Calculated properties

crystal & case & functional & remark & result \\
\hline
bare, unpassivated (1-102) surface of the α polymorph of Al2O3 & C atom (bonded to H and 2 C; one of 3 alike) of intact adsorbed pyridine, 0.82 nm⁻² coverage & HSE06 ΔSCF on r2SCAN+rVV10 geometries & not checked against measurements & C 1s core-level shift relative to C bonded to H and 2 C in gas-phase pyridine, averaged over 3 such atoms 0.36 eV \\
amorphous multicomponent oxide with In, Ga and Zn cations in a mole ratio of 1:1:4 & In atom (bonded to 4 O; 3.51 Å from the defect) at an O vacancy (charge 0; the missing O was bonded to 1 In, 1 Ga and 2 Zn; nearest metals Ga at 1.6 Å, Zn at 1.7 Å, In at 2.1 Å, Zn at 2.6 Å and Ga at 3.3 Å) & r2SCAN meta-GGA & not checked against measurements; a learned potential made the glass; with the core hole its sign may differ & initial-state In 1s core-level shift (CLS) from the mean In binding energy in the defect-free film 0.59 eV; In 1s binding energy shift in the initial-state approximation, relative to the same atom without the defect 0.06 eV \\
gaseous Si(vinyl)F & name: fluoro(vinyl)silicon & binary-encounter-Bethe (BEB) theory on G0W0 levels//ωB97X-D3(BJ) & not checked against measurements & electron-impact total ionization cross section (TICS) at 10 eV 0.137 Å²; electron-impact total ionization cross section (TICS) at 12 eV 0.615 Å²; electron-impact total ionization cross section (TICS) at 15 eV 1.58 Å²; electron-impact total ionization cross section (TICS) at 20 eV 3.51 Å²; electron-impact total ionization cross section (TICS) at 30 eV 6.46 Å²; electron-impact total ionization cross section (TICS) at 50 eV 8.82 Å² \\
(B, Gd)-codoped w-AlN with B on 8.33% and Gd on 8.33% of cation sites & no applied stress, one quasirandom Al40B4Gd4N48 supercell, single-domain homogeneous reversal by way of the h-BN-type structure & r2SCAN meta-GGA & - & Psp (half the switching charge along c) 130.7 μC/cm² \\
adsorbate-free rutile-type SnO2(110) & ordered monolayer of the amine C12H27N (R-NH2 → RNH2*, R = dodecyl), coverage 4.66 molecules nm⁻², 2 per surface cell & BEEF-vdW on rev-vdW-DF2 geometries & this kind of calculation missed its lab check; sensitive to the slab's thickness; such changes were mostly too negative; not every molecule is bonded to the surface & work function change upon coating (vacuum level shift, no band bending) -2.34 eV \\
lone Ge ad-atom on Al(111) & - & r2SCAN+rVV10 & - & closest Al separation at the energetically most favourable adsorption site 2.51 Å; adatom height at the lowest-energy site, relative to the outermost atom of the clean surface 1.77 Å; abs(ms) of the adatom from Hirshfeld partitioning, lowest-energy adsorption site 0.00 Bohr magnetons; relative energy of the hcp site with respect to the fcc site -0.011 eV \\
hydrolysis of the Si–Br bond in Si(SiH3)3–Br (a cluster model of halogen-etched silicon) in aqueous solution & 4 additional explicit water molecules, pure water, associative mechanism & r2SCAN-D4/SMD//B3LYP-D4 & this method missed its lab check; the change with temperature is unreliable; rough, as its top isn't a saddle & log10 of the Eyring rate constant per bond (s⁻¹) in pure water at 80 °C 6.0; log10 of the Eyring rate constant per bond (s⁻¹) in pure water at 160 °C 5.8 \\
sinoite (Si2ON2) & Ni interstitial defect & DD-RSH-CAM & a lower state may be missing; less sure for a partly filled d or f shell; a charge may not be stable; the carriers may be the host's own; the host's gap may be too wide; this method missed its lab check & Ec − ε(2−/3−) 0.15 eV; ε(3−/4−) − Ev 8.12 eV; Ec − ε(3−/4−) 0.01 eV \\
bare molybdenum (110) substrate & band of the Si-H stretch of SiH bonded to three Mo (one mode per cell) at the reacting site before the step SiH3* → SiH2* + H* (earlier: SiH4 dissociates at its bond to H), 1.1 nm² supercell & GGA-PBEsol & not checked against measurements & infrared intensity per cell for polarization perpendicular to the surface 29 km/mol \\
P replacing Si at the Ta-terminated WC-type TaN(0001)/C54 TiSi2(001) coincidence interface & a single solute atom per 1.38 nm², 7:19 in-plane cell ratio, misoriented by 4.2°, TaN strained -1.2%/-1.8%, shortest axis taken as a and longest as c & GGA-PBEsol & the same calculation in r2SCAN missed its lab check; an idealized interface, with no sites tried inside the TaN; the conductor would break within itself first & Rice-Wang change in cleavage work per impurity atom (negative when embrittling), impurity left on the TiSi2 side of the cleaved interface 0.51 eV \\
zinc-blende CdTe & In incorporated on the Cd sublattice next to a H interstitial defect, charge 0, C3v symmetry, local vibrational mode: the highest of 3, mainly a stretch of In-H & r2SCAN meta-GGA & - & H→D isotope shift of the defect's harmonic vibrational frequency -465.4 1/cm; harmonic frequency ratio r = ω(H)/ω(D) for deuterium substitution of the defect's hydrogen 1.409 \\
NH2/NH-terminated β-Si3N4(0001) (6.0 NH2 nm⁻², 6.0 NH nm⁻²) & band of the rock of NH2 bonded to Si (mixed with the antisymmetric Si-N stretch of NH bonded to two Si; 3 modes per cell) at the reacting site before the step N-H* + Hf(OMe)4 → N-Hf(OMe)3* + MeOH, 1.5 nm² supercell & r2SCAN+rVV10 & less sure, as it couples to atoms that were held & contrib. of named motion to band 68 % \\
Zn atom inserted into amorphous GeO2 & charge state q = +2, arithmetic mean over cells & PBEsol on r2SCAN geometries & not checked against measurements; a learned potential made the glass & migration barrier over 10 Å from the lowest-energy site 1.19 eV \\
amorphous multicomponent oxide with In, Ga and Zn cations in a mole ratio of 1:3:2 & O atom (bonded to 1 In, 1 Ga and 1 Zn; 3.04 Å from the defect) at an O vacancy (charge +2; the missing O was bonded to 2 In, 1 Ga and 1 Zn; nearest metals Zn at 2.2 Å, In at 2.3 Å, In at 2.3 Å, Ga at 2.9 Å and Ga at 3.2 Å) & HSE06 on r2SCAN geometries & such values missed their lab check; a learned potential made the glass & ¹⁷O C_Q 4.00 MHz \\
a single Sn adatom at a B step (with a triangular microfacet) of Zn(0001) & - & RPBE & the same calculation in r2SCAN+rVV10 missed its lab check on metal adatoms & Ead at the lower side of the step edge (isolated-atom reference, negative = stable) -2.680 eV \\
interstitial N at the coincidence interface of B20 CoSi(001) with two sheets of graphene & area per solute 0.77 nm², commensurate at 4:15 surface cells, twist angle of 15°, in-plane strains of 0.8% and -3% in the graphene & r2SCAN+rVV10 & not checked against measurements; an idealized interface, with no sites tried inside the graphene; r2SCAN probably overstates its magnetism; may not be fully relaxed; the host has moments that may be an artifact; the interface was relaxed in a higher electronic state & free-surface segregation energy from an interstitial site in bulk CoSi (negative if bound) (solute on the graphene fracture surface) 1.59 eV \\